DFT results

Compound  System  Functional  Remark  Result
amorphous InGaZnO4 (cooled at 3 K/ps)  Zn atom (with a share of the trapped electrons; neighbours O at 1.97, 1.99 and 2.17 Å; nearest metal Ga at 2.66 Å; 1.49 Å from the defect) at an O vacancy (charge 0; the missing O was bonded to 1 Ga and 2 Zn; nearest metals Zn at 1.5 Å, Ga at 1.7 Å, Zn at 1.9 Å, Zn at 3.2 Å and Zn at 3.5 Å)  LAK on r2SCAN geometries  such values missed their lab check; a learned potential made the glass  quadrupole coupling C_Q of ⁶⁷Zn 13.8 MHz; field-gradient asymmetry η 0.42
α-cristobalite SiO2(101) surface with 4.9 single silanol groups per nm²  S atom (in Br2HHfS; bonded to H and Hf; accepting an H bond from O) of the adsorbed product of the step O-HfBr3* + H2S → O-HfBr2(SH)* + HBr (earlier: HfBr4 binds at O-H and loses Br as HBr), adsorbed at a surface density of 0.61 × 10¹⁴ per cm²  r2SCAN+rVV10  the product may have lower forms  bond length S-H 1.34 Å; bond length S-Hf 2.47 Å; hydrogen-bond length from H to its acceptor (accepted from O) 2.23 Å; height above the adsorbate-free surface's top heavy atom 1.7 Å